First-principles data

Calculations on gaseous PbH⁻ (triplet, anion of: lead monohydride) with B2GP-PLYP-D3(BJ)//ωB97X-D3(BJ) (remark: the singlet is spin-contaminated, so the true gap is probably about twice this) yield an electronic energy of the singlet relative to the triplet of 0.21 eV. With B2GP-PLYP-D3(BJ)//ωB97X-D3(BJ), we obtain for gaseous Re(OH)3 (name: trihydroxorhenium) (remark: the singlet is spin-contaminated, so the true gap is probably about twice this) an electronic energy of the singlet relative to the triplet of 0.42 eV.